When Ba2Os2O7 (space group Fd-3m) is calculated with PET-OMat-S (machine-learned potential), the bulk elastic modulus is 160 GPa.

We ran PET-OMat-S (machine-learned potential) on Ag1 Au4 Sn3 Sr2 (space group P-4m2, #115) (ε_biax = +1% in the (001) plane) and found that its mean atomic volume is 25 Å³/atom.